According to r²SCAN, NaSeF$_5$ [Pnma] has a m$_e$* (DOS) of 10 m_0, an effective density of states in the conduction band at 300 K of 8e+20 cm^-3, an energy separation between the two lowest conduction bands of 0.00 eV, an effective mass (holes) of 11 m_0, a hole DOS effective mass of 18 m_0 and a valence-band effective DOS at 300 K of 1.9e+21 cm^-3. According to r²SCAN, TbNiGa$_4$ [Cmcm] has a bare plasma frequency ω$_{pl}$ of 4.77 eV, a v$_F$,rms of 6.98 ×10⁵ m/s, a ρ$_0$ × λ of 16.3 ×10⁻¹⁶ Ω m², a min. plasma freq. of 3.58 eV, a maximum plasma frequency of 5.45 eV and a resistivity–mean free path product along the best axis of 13.2 ×10⁻¹⁶ Ω m². At the r²SCAN level, LiMg$_2$OsH$_7$ [P6$_3$/mmc] shows a main component V$_{zz}$ of the EFG tensor at Li of -0.27 ×10²¹ V/m², a Li quadrupolar asymmetry parameter η$_Q$ of 0.00, a modulus of the lithium nuclear quadrupole coupling e²Qq/h of 0.265 MHz, a highest ν$_{NQR}$(Li) of 0.133 MHz, a main component V$_{zz}$ of the EFG tensor at Mg of -0.39 ×10²¹ V/m² and a Mg quadrupolar asymmetry parameter η$_Q$ of 0.00. According to r²SCAN+rVV10, FeTaTe$_5$ [Cmcm] has a n(Te 5p) per atom summed over filled states of 4.2 and a band center ε_5p − E$_F$ of occupied Te states of -3.08 eV. According to r²SCAN+rVV10 shifted to the HSE06 gap, SrGe$_5$Br$_{12}$ [C2/m] has a refractive index along c* at a wavelength of 589 nm of 2.38, a n (E ∥ b, λ = 589 nm) of 2.48 and an index of refraction along a at a wavelength of 589 nm of 2.48. According to r²SCAN+rVV10, C$_{22}$H$_{44}$N$_2$O$_4$ [P$\bar{1}$] has a m*$_h$ (12° off [110]) of 1.7 m_0 and a m*$_h$ (8° off [1$\bar{1}$0]) of 14 m_0. According to r²SCAN+SOC, LiTlZrSe$_3$ [P2$_1$/m] has a valence-band spin splitting Δ$_v$ of 0.00 meV, a valence-band spin-splitting constant of 0.00 eV Å, a magnitude of the conduction-band spin splitting of 0.00 meV and a spin-splitting strength α in the conduction band of 0.00 eV Å. According to r²SCAN+U shifted to the HSE06 gap, MnRhTaO$_6$ [P4$_2$nm] has a theoretical E$_{onset}$ − E$_g$ of 0.28 eV, a direct absorption onset at α = 10 μm⁻¹ of 2.71 eV, an α$_{direct}$ at λ = 589 nm of 0.00 per μm and a theoretical maximum power conversion efficiency of a 0.5 μm thick solar cell from direct absorption of 12.2 %.